Computed values

HfB2O5 (C2/c) | r2SCAN meta-GGA | net moment 0.00 μB/atom
Sr₃Hf₂O₇ (Ccce) | r2SCAN meta-GGA | energy of formation -3.53 eV/atom
CuTa15Si6N24 (P-62m) | r2SCAN meta-GGA | net moment 0.00 μB/atom
BeZnGa2As2Te2 (P2) | r2SCAN meta-GGA | binding energy of a hydrogen-like donor 13.0 meV | orbital radius of a hydrogen-like donor 46.9 Å | static permittivity that screens a point charge 11.8
CaRuGe (P4/nmm) | r2SCAN meta-GGA | energy of formation -0.60 eV/atom
LuMg₂ (P4/nmm) | r2SCAN meta-GGA | bulk modulus 44 GPa
CaScS2 (R-3m), compare: mixture | DFT-LDA | volume in LDA 18.63 Å³ per atom | formation energy in LDA -2.179 eV per atom
(101̄0) TiTa₂W₃Re₄ surface (R3̄m) | r2SCAN meta-GGA | surface energy 3.61 J/m2